DFT results

[DFT-LDA] ordered Mg₀.₂Zn₀.₈Se [I4̄]: hole effective mass m_h* harmonically averaged over directions = 0.270 m₀, shear modulus (VRH average) = 23.58 GPa, E_VRH = 63.76 GPa, elastic modulus C11 = 97.08 GPa, elastic modulus C12 = 55.54 GPa
[r2SCAN meta-GGA] Au₄SnSiS₆ [Cm]: hole effective mass m_h* harmonically averaged over directions = 0.711 m₀
[r2SCAN meta-GGA] MgZn4Te3Se2 [P1]: hole effective mass m_h* harmonically averaged over directions = 0.330 m₀, largest normal-mode wavenumber at the simulation cell's Brillouin-zone center = 285.9 cm⁻¹, mixing energy relative to MgZn₄Se₅ and MgZn₄Te₅ in the I4̄ structure = 21.60 meV per atom
[DFT (PBEsol)] NaCd₂AlS₄ [I4̄2m]: hole effective mass m_h* harmonically averaged over directions = 0.798 m₀, shear modulus (VRH average) = 15.36 GPa, E_VRH = 41.85 GPa, elastic modulus C11 = 75.96 GPa, elastic modulus C12 = 45.81 GPa
[r2SCAN meta-GGA] PbCd₃Se₄ [Cm]: hole effective mass m_h* harmonically averaged over directions = 0.734 m₀
[WC] CaSF₆ [C2] (remark: doubtful): hole effective mass m_h* harmonically averaged over directions = 7.961 m₀
[SCAN+rVV10] Ba₂AlNbO₆ [P4/mmm]: hole effective mass m_h* harmonically averaged over directions = 1.435 m₀
[r2SCAN+SOC] Rb₃K₂AgBi₂ [R3̄m] (remark: doubtful: the gap is so narrow that the bands may be inverted): hole effective mass m_h* harmonically averaged over directions = 0.649 m₀
[DFT (PBEsol)] LiTlRuH6 [P312]: hole effective mass m_h* harmonically averaged over directions = 0.470 m₀, shear modulus (VRH average) = 9.52 GPa, E_VRH = 26.45 GPa, elastic modulus C11 = 108.1 GPa, elastic modulus C12 = 60.05 GPa
[r2SCAN+D3(BJ)] HfAs₂O₆F₂ [P3̄m1] (remark: doubtful): hole effective mass m_h* harmonically averaged over directions = 2.328 m₀
[DFT-LDA] TaNb₂Te₆H₃ [Cm] (remark: doubtful): hole effective mass m_h* harmonically averaged over directions = 0.380 m₀
[LDA (VWN)] Li₂CaOS [P4/mmm]: hole effective mass m_h* harmonically averaged over directions = 0.722 m₀
[MS-B86bl] Cs2InBiIBr5 [P1]: hole effective mass m_h* harmonically averaged over directions = 0.109 m₀
[PBEsol+SOC] BeZnTe₂ [P3m1]: hole effective mass m_h* harmonically averaged over directions = 0.246 m₀
[N12] Li₂TlRhO₄ [P2/m]: hole effective mass m_h* harmonically averaged over directions = 1.385 m₀
[WC] LaHTeS [Pm]: hole effective mass m_h* harmonically averaged over directions = 0.596 m₀
[AK13] Al₄N₃P [P4̄3m]: hole effective mass m_h* harmonically averaged over directions = 0.724 m₀
[DFT (PBEsol)] HgZn₃S₂Se₂ [Amm2]: hole effective mass m_h* harmonically averaged over directions = 0.185 m₀, shear modulus (VRH average) = 25.26 GPa, E_VRH = 67.23 GPa, ν (Hill average) = 0.331, longitudinal acoustic velocity (polycrystalline average) = 4.156 km s⁻¹
[DFT (PBEsol)] ordered In₀.₄Sc₀.₆N [C2/m] (remark: doubtful): hole effective mass m_h* harmonically averaged over directions = 0.496 m₀
[DFT (PBEsol)] TlPbBr₃ [R3c]: hole effective mass m_h* harmonically averaged over directions = 0.422 m₀, shear modulus (VRH average) = 4.28 GPa, E_VRH = 12.03 GPa, elastic modulus C11 = 29.52 GPa, elastic modulus C12 = 21.90 GPa, elastic modulus C13 = 18.84 GPa
[r2SCAN meta-GGA] CdHgMg₄S₆ [P3m1]: hole effective mass m_h* harmonically averaged over directions = 0.517 m₀
[vdW-DF2] Cs₂PbH₄ [I4/mmm]: hole effective mass m_h* harmonically averaged over directions = 0.121 m₀, shear modulus (VRH average) = 9.63 GPa, E_VRH = 24.22 GPa, elastic modulus C11 = 37.69 GPa, elastic modulus C12 = 7.11 GPa
[DFT-LDA] Sb₂S₂Te [R3m]: hole effective mass m_h* harmonically averaged over directions = 0.178 m₀
[r2SCAN meta-GGA] BAl₄As₄Sb [I4̄m2]: hole effective mass m_h* harmonically averaged over directions = 0.376 m₀
[rVV10] GeTiO₃ [P2₁/m]: hole effective mass m_h* harmonically averaged over directions = 1.296 m₀, largest normal-mode wavenumber at the simulation cell's Brillouin-zone center = 767.8 cm⁻¹
[r2SCAN+D3(BJ)] Ba₂SCl₂ [P3̄m1] (remark: doubtful): hole effective mass m_h* harmonically averaged over directions = 3.513 m₀
[optB88-vdW] Sr₃BrCl₅ [Amm2] (remark: doubtful): hole effective mass m_h* harmonically averaged over directions = 1.883 m₀
[r2SCAN meta-GGA] Fr₂BaSrF₆ [Fm3̄m] (remark: doubtful): hole effective mass m_h* harmonically averaged over directions = 1.529 m₀
[AM05] CaMgSe2 [R-3m]: hole effective mass m_h* harmonically averaged over directions = 0.383 m₀
[HSE06 hybrid DFT] Ag₂HgSnS₂TeSe [P1]: hole effective mass m_h* harmonically averaged over directions = 0.231 m₀, mixing energy relative to Ag₂HgSnS₂Se₂ and Ag₂HgSnS₂Te₂ in the C2 structure = 2.864 meV per atom
[EV93] Cs2MgC2O6 [R-3m] (remark: doubtful): hole effective mass m_h* harmonically averaged over directions = 2.101 m₀
[r2SCAN meta-GGA] AlSiS₃ [P3̄1m]: hole effective mass m_h* harmonically averaged over directions = 0.502 m₀, largest normal-mode wavenumber at the simulation cell's Brillouin-zone center = 517.5 cm⁻¹